First-principles data

Q: What does DFT-HSE06 give for a Si dangling bond (backed by three Si) near the interface of SiO2 on Si(001) (model 3) (0.8 Å into the Si from interface 2, total charge +1, reaction: Si-H + H on an anion → bare Si + H2) (remark: one path at one site in one model; the H2 is bound to the site; this method missed its lab check)?
A: The E(TS) w.r.t. isolated neutral DB + gas-phase H2 + hole at E_VBM(Si) is 0.36 eV and the energy of the final configuration relative to an isolated uncharged dangling bond, H2 in vacuum and a hole at the valence-band maximum of silicon is 0.12 eV.

Q: What does DFT-HSE06 give for Si DB with Si_2O backbonding near the HfSiO4/Si(001) interface (0.6 Å into the Si from interface 2, the lower (001) face of Si against HfSiO4, total charge +1, reaction: Si-H + H on an anion → bare Si + H2) (remark: one path at one site in one model; this method missed its lab check)?
A: The E(TS) w.r.t. isolated neutral DB + gas-phase H2 + hole at E_VBM(Si) is -0.15 eV and the energy of the final configuration relative to an isolated uncharged dangling bond, H2 in vacuum and a hole at the valence-band maximum of silicon is -0.26 eV.

Task: estimate the DFT-r2SCAN result for a near-interface Si dangling bond with three Si back-bonds at Si2N2O/Si(001) (1.0 Å into the Si from interface 2, total charge +1, reaction: Si-H + H in a bond of the channel → bare Si + H2) (remark: one path at one site in one model; the H2 is bound to the site; the same calculation in HSE06 missed its lab check).
Answer: E(TS) w.r.t. isolated neutral DB + gas-phase H2 + hole at E_VBM(Si) 0.74 eV and energy of the final configuration relative to an isolated uncharged dangling bond, H2 in vacuum and a hole at the valence-band maximum of silicon 0.49 eV